Within DFT (r2SCAN), Ba3 O9 Rh2 Y1 (space group P-3m1) is found to have a density of states at the Fermi energy of 0.32 per eV per atom.
Al6 Ca1 Cu6 (space group Immm) was studied in DFT (r2SCAN), where its maximum ρλ over the transport axes equals 16.7 ×10⁻¹⁶ Ω m².
Within DFT (r2SCAN), As1 O1 Th1 Ti1 (space group P4/nmm) is found to have an As 4s orbital occupancy per atom of 1.5, a centroid of the occupied As 4s PDOS (E_F = 0) of -11.59 eV, an As 4p orbital occupancy per atom of 3.8, a centroid of the occupied As 4p PDOS (E_F = 0) of -3.56 eV, an O 2p orbital occupancy per atom of 4.6 and a centroid of the occupied O 2p PDOS (E_F = 0) of -5.90 eV.
Within hybrid DFT (HSE06), Ho1 K3 Pr2 Te6 (space group C2/m) (remark: 4f levels left out) is found to have a computed E_g of 1.88 eV.
Ga3 Rh1 Ta2 (space group P6_3/mmc) was studied in DFT (r2SCAN), where its V_zz at the Ta nucleus equals -3.75 ×10²¹ V/m², its EFG asymmetry parameter η at the Ta site equals 0.00, its modulus of the tantalum nuclear quadrupole coupling e²Qq/h equals 287 MHz, its highest NQR transition frequency for Ta equals 61.6 MHz, its V_zz at the Rh nucleus equals 1.78 ×10²¹ V/m² and its EFG asymmetry parameter η at the Rh site equals 0.00.
Within r²SCAN+U, Cr3 Mn2 O12 (space group P2_1/c) is found to have a formation energy per atom of -1.72 eV per atom.
Li1 Pa1 S4 V1 (space group Imma) was studied in DFT (r2SCAN), where its energy offset ΔE to the next same-spin valence band equals 0.06 eV.
Within DFT (r2SCAN), Mg4SnGe (space group R-3m) is found to have a shear modulus of elasticity of 41.3 GPa, a modulus of elasticity of 97.3 GPa, a lateral contraction ratio ν of 0.18, a density of 3.38 g/cm³, a K of 50.3 GPa and an A^U of 0.02.